DFT results

Calculations on Pd<sub>3</sub>TeSe<sub>5</sub> (P3m1, #156) with BEEF-vdW yield a ΔH<sub>f</sub> of -0.2 eV/atom. Calculations on Na<sub>2</sub>LaO<sub>6</sub>I (R-3, #148) ((11-20) in-plane biaxial strain of +2%, no out-of-plane cell relaxation) with DD-PBE0 yield a calculated energy gap of 5.5 eV. With BEEF-vdW, we obtain for TaMoC2 (R3m) (remark: doubtful: it includes the strain energy of another functional's geometry) a ΔH<sub>f</sub> of -0.3 eV/atom. With r²SCAN, we obtain for FrCs3Br4 (Cmmm) (remark: without LO-TO splitting) a top zone-centre optical mode of 84 cm⁻¹. Calculations on Li<sub>2</sub>CdGeSe<sub>2</sub>Te<sub>2</sub> (Fmm2, #42) with MACE-MPA-0 (machine-learned potential) yield a lowest zone-center optical phonon frequency (negative if imaginary) of 41.38 cm⁻¹. Calculations on Cd<sub>2</sub>MnS<sub>3</sub> (P6<sub>3</sub>mc, #186) with HISS (remark: not the ground state) yield a highest spin moment of any atom of 4.569 Bohr magnetons. With r²SCAN, we obtain for SrPb5Te6 (C2/m) an electron effective mass m* of 0.18 m₀. Calculations on RbNiAsF<sub>6</sub> (P3, #143) (constrained to the RbNiSbF<sub>6</sub> lattice) with PBEsol0 yield a magnetic moment of 0.2 Bohr magnetons per atom. With HSE06, we obtain for Ti3W3Si4 (Amm2) (remark: doubtful: it includes the strain energy of another functional's geometry) a ΔH<sub>f</sub> of -0.6 eV/atom. With PBEsol, we obtain for Ti3GaN2 (P63/mmc) an electron-phonon resistivity at 300 K of 63 μΩ-cm. With rVV10, we obtain for InSbGeTe4 (R3m) (+1% biaxial strain in the (0001) plane) a strain energy of 1.268 meV/atom and a half-trace of the in-plane stress tensor (compression negative) of 0.629 GPa. Calculations on VFeCoGa (F-43m, #216) (-1.6% equibiaxial strain in (001)) with SevenNet-0 (machine-learned potential) yield a strain energy of 2.239 meV/atom and a half-trace of the in-plane stress tensor (compression negative) of -1.820 GPa. Calculations on In4N3Sb (P3m1) with r2SCAN+D3(BJ) yield a D(E) averaged from about 0.2 eV below to about 0.2 eV above E<sub>F</sub> of 0.188 states/eV per atom. With revPBE0, we obtain for ZnBi<sub>2</sub>ZrO<sub>6</sub> (R3, #146) a calculated min. direct gap of 5.124 eV. With BLYP+D3(BJ), we obtain for CaO<sub>4</sub>Br<sub>2</sub> (Ccce, #68) a volume of 16 Å3/atom. With PBEsol, we obtain for BaCaGeBi (Pmmm) (on the lattice of BaCaSnBi) a D(E) averaged from about 0.2 eV below to about 0.2 eV above E<sub>F</sub> of 0.507 states/eV per atom and a mean magnitude of the group velocity on the Fermi surface of 7.296 10⁵ m/s.